Simulation summary

We ran DFT (LDA) on Ba1 H1 I1 Te1 [P6₃mc] (remark: doubtful: it relaxed to a cell whose proportions differ from the given one's by over 8%) and found that its hole mass (harmonic mean over directions) is 0.795 m_e, its elastic constant C11 is 27.23 GPa, its elastic constant C12 is 32.94 GPa, its elastic constant C13 is 13.57 GPa and its elastic constant C33 is 9.60 GPa.
We ran rev-vdW-DF2 on As1 Cl2 F1 O1 [P2₁/c] (under 4 GPa pressure) (remark: doubtful) and found that its hole mass (harmonic mean over directions) is 4.707 m_e.
When Ba4 Br2 Cl1 I1 N4 Si2 [P1] is calculated with DFT-PBEsol (remark: doubtful), the hole mass (harmonic mean over directions) is 4.449 m_e.
We ran r2SCAN+D4 on C5H10CdN4O4S2 [P212121] (at 6 GPa) (remark: doubtful) and found that its hole mass (harmonic mean over directions) is 3.328 m_e.
We ran r2SCAN+D3(BJ) on C1 Cl1 N1 [Pmmn] (under 1.5 GPa pressure) (remark: doubtful) and found that its hole mass (harmonic mean over directions) is 2.596 m_e.
When Ba2 Mg1 N6 O6 Si6 [R3̄] is calculated with DFT-r2SCAN, the hole mass (harmonic mean over directions) is 3.081 m_e.
We ran GLLB-SC on Mg2GeS4 [P-3m1] and found that its hole mass (harmonic mean over directions) is 2.770 m_e.
We ran r2SCAN+D3(BJ)-ATM on Ca1 Cs2 S4 Zn2 [C2/m] (remark: doubtful) and found that its hole mass (harmonic mean over directions) is 0.876 m_e.
We ran DFT-PBEsol on Co1 P1 Ti1 [F4̄3m] and found that its hole mass (harmonic mean over directions) is 1.383 m_e, its shear modulus (Hill average) is 111.0 GPa, its Young's modulus (Hill average) is 281.2 GPa, its elastic constant C11 is 334.2 GPa and its elastic constant C12 is 134.6 GPa.
We ran BEEF-vdW on Ba2 La1 O6 Ta1 [R3̄] (ε = +1.5% along [11̄00], all other strain components zero) (remark: doubtful) and found that its hole mass (harmonic mean over directions) is 2.241 m_e.
We ran HSE06+D3(BJ) on SiF4 [C2/c] (remark: doubtful) and found that its hole mass (harmonic mean over directions) is 7.030 m_e.
We ran DFT-PBEsol on Li4 O5 U1 [I4/m] (remark: doubtful) and found that its hole mass (harmonic mean over directions) is 4.011 m_e.